Computed values

We ran r2SCAN on Ag3Sn2Ge3P6 in #217 (remark: without LO-TO splitting) and found that its highest optical phonon frequency at Γ is 374 cm-1.
We ran PBEsol with spin–orbit coupling on SrPtIn6 in P4/mmm and found that its electrical resistivity at 300 K is 20 μΩ-cm.
We ran r2SCAN+rVV10 on Cd3TeSe2 in #43 and found that its specific isochoric heat capacity c_v at T = 298 K is 0.233 J/(g K).
When MoP in P-6m2 (at 300 K) is calculated with r2SCAN, the force from third-order IFCs as % of that from second-order IFCs at classical thermal displacements is 12, the percent 4-phonon contribution to τ⁻¹ of heat-carrying phonons is 2 and the percentage of lattice thermal conductivity from wave-like tunnelling is 0.00.
We ran r2SCAN+U and HSE06 on ZrVO4 in #12 and found that its static dielectric constant κ is 16.
We ran r2SCAN on CaMgSn in #129 (at 300 K) and found that its force from third-order IFCs as % of that from second-order IFCs at classical thermal displacements is 18, its percent 4-phonon contribution to τ⁻¹ of heat-carrying phonons is 7 and its percentage of lattice thermal conductivity from wave-like tunnelling is 2.
When MgIn2SnO6 in #146 is calculated with r2SCAN, the Mg RMS displacement per axis at 298 K is 0.073 Å, the In RMS displacement per axis at 298 K is 0.064 Å, the Sn RMS displacement per axis at 298 K is 0.058 Å and the O RMS displacement per axis at 298 K is 0.073 Å.
We ran r2SCAN on AgHf2TeO8 in #65 (at 300 K) and found that its median phonon MFP for thermal transport is 42 nm, its median group velocity v_g of the heat carriers is 2.9 km s⁻¹ and its median heat-carrier lifetime is 12 ps.